Calculated properties

compound & case & theory & remark & effective co-ordination number of cation layer 1, counting inwards from the face with positive bound polarisation charge & effective co-ordination number of cation layer 2, counting inwards from the face with positive bound polarisation charge & effective co-ordination number of cation layer 3, counting inwards from the face with positive bound polarisation charge & effective co-ordination number of cation layer 4, counting inwards from the face with positive bound polarisation charge \\
\hline
substrate-free ZrO2 film with a thickness of 4 cation layers, cut parallel to the (111) plane of the polar Pca21 crystal & polarization along the c axis, (1×2) surface cell, 1 O²⁻ added to the positive side and 1 removed from the negative side per 92 Å² & r2SCAN+rVV10 & not checked against measurements & 5.4 & 6.8 & 6.7 & 5.5 \\